Computed values

subsurface interstitial F under the Sc-terminated ScSi(010) surface, axes c < a < b, 1.7 F atoms/nm², most stable site up to 2.15 Å deep | RPBE on rescaled rev-vdW-DF2 geometries (remark: the same calculation in rev-vdW-DF2 missed its lab check on pure metals; run without spin, though it may be magnetic; metastable, as a structure with a displaced host atom lies lower) | F absorption energy relative to gas-phase HF − ½ H₂ (negative = exothermic): 1.53 eV | energy relative to the F adatom: 3.59 eV
subsurface interstitial C under the stepped Ru(10-15) surface, 1.0 C atoms/nm², most stable site 2.15 to 4.3 Å deep | r²SCAN+rVV10 on rescaled rev-vdW-DF2 geometries (remark: the same calculation in rev-vdW-DF2 missed its lab check on pure metals) | carbon absorption energy from CH₄ gas with release of 2 H₂ to the gas phase (positive = endothermic): 2.88 eV | energy relative to the C adatom: 1.75 eV
Cl at a subsurface interstitial site of Ta(110), energetically most favourable site up to 2.15 Å into the slab, at 1.6 Cl atoms per square nanometre | r²SCAN+rVV10 on rescaled rev-vdW-DF2 geometries (remark: the same calculation in rev-vdW-DF2 missed its lab check on pure metals; a host atom moved far off its site) | Cl absorption energy relative to gas-phase HCl − ½ H₂ (negative = exothermic): 2.24 eV | energy relative to the Cl adatom: 4.98 eV
N absorbed interstitially just under the Al-terminated NiAl(100) surface, energetically most favourable site up to 2.15 Å into the slab, at 1.5 N atoms per square nanometre | rev-vdW-DF2 (remark: this method missed its lab check on pure metals; the clean slab may be magnetic) | reaction energy ΔE for NH₃(g) → absorbed N + 3/2 H₂(g) (ΔE < 0 exothermic): 1.38 eV
N-terminated ε-TaN(101̄1) slab with S in a subsurface interstitial position, 1.2 S atoms/nm², lowest-energy site 2.15–4.3 Å below the surface | RPBE on rescaled rev-vdW-DF2 geometries (remark: the same calculation in rev-vdW-DF2 missed its lab check on pure metals) | S absorption energy relative to H₂S(g) − H₂(g) (negative if exothermic): 6.43 eV | energy relative to the S adatom: 9.00 eV
Cl at a subsurface interstitial site of Mo(111), 1.9 Cl atoms/nm², lowest-energy site 2.15–4.3 Å below the surface | r²SCAN+rVV10 on rescaled rev-vdW-DF2 geometries (remark: the same calculation in rev-vdW-DF2 missed its lab check on pure metals) | Cl absorption energy relative to gas-phase HCl − ½ H₂ (negative = exothermic): 6.32 eV | energy relative to the Cl adatom: 8.64 eV
interstitial S in the subsurface region of the Si-terminated h-MoSi₂(101̄1) surface, energetically most favourable site up to 2.15 Å into the slab, at 1.4 S atoms per square nanometre | rev-vdW-DF2 (remark: this method missed its lab check on pure metals; a host atom moved far off its site; metastable, as a structure with a displaced host atom lies over 1 eV lower) | S absorption energy relative to H₂S(g) − H₂(g) (negative if exothermic): 3.52 eV | energy relative to the S adatom: 5.13 eV
S absorbed interstitially just under the Si-terminated NiSi₂(111) surface, 2.0 S atoms/nm², lowest-energy site 2.58–5.16 Å below the surface | rev-vdW-DF2 (remark: this method missed its lab check on pure metals; a whole plane shifted sideways, so it may depend on the slab's size) | S absorption energy relative to H₂S(g) − H₂(g) (negative if exothermic): 3.14 eV | energy relative to the S adatom: 4.18 eV
Cl at a subsurface interstitial site of Ti(0001), energetically most favourable site up to 2.15 Å into the slab, at 1.9 Cl atoms per square nanometre | r²SCAN+rVV10 on rescaled rev-vdW-DF2 geometries (remark: the same calculation in rev-vdW-DF2 missed its lab check on pure metals; magnetic, but relaxed without spin) | Cl absorption energy relative to gas-phase HCl − ½ H₂ (negative = exothermic): 0.05 eV | energy relative to the Cl adatom: 3.20 eV
subsurface S interstitial in Ti₅Si₃(0001) (Si/Ti termination), 2.1 S atoms/nm², lowest-energy site 2.15–4.3 Å below the surface | BEEF-vdW on rescaled rev-vdW-DF2 geometries (remark: the same calculation in rev-vdW-DF2 missed its lab check on pure metals) | S absorption energy relative to H₂S(g) − H₂(g) (negative if exothermic): -2.73 eV | energy relative to the S adatom: 0.27 eV
subsurface interstitial F in stepped Ir(211), 1.4 F atoms/nm², lowest-energy site 2.15–4.3 Å below the surface | RPBE on rescaled rev-vdW-DF2 geometries (remark: the same calculation in rev-vdW-DF2 missed its lab check on pure metals; metastable, as a structure with a displaced host atom lies over 1 eV lower) | F absorption energy relative to gas-phase HF − ½ H₂ (negative = exothermic): 6.86 eV | energy relative to the F adatom: 7.04 eV
C54-TiSi₂(131), Si/Ti termination, with B in a subsurface interstitial site, a < b < c convention, 1.4 B nm⁻², most stable subsurface site at depth ≤ 2.15 Å | RPBE on rescaled rev-vdW-DF2 geometries (remark: the same calculation in rev-vdW-DF2 missed its lab check on pure metals) | reaction energy ΔE for BH₃(g) → absorbed B + 3/2 H₂(g) (ΔE < 0 exothermic): -0.88 eV | energy relative to the B adatom: -0.32 eV